Calculated properties

r²SCAN ΔSCF on r²SCAN+rVV10 geometries run on bare Rh(111), surface Rh atom (bonded to 9 Rh, and to 2 C of the adsorbate; 0.1 Å above the adsorbate-free surface's top heavy atom) beside intact adsorbed HfCp(NMe2)3, coverage 1.01 per nm² (remark: its lab check passed, but had no case like this; partly dissociated, with a bond stretched by over 18%) finished: Rh 3d5/2 BE (vs. E_F, one-point calibration to experiment) = 307.24 eV, Rh 3d5/2 binding energy shift relative to the substrate peak = 0.02 eV, initial-state contribution to the Rh 3d5/2 core-level shift relative to the substrate peak = -0.26 eV, final-state contribution to the Rh 3d5/2 core-level shift relative to the substrate peak = 0.28 eV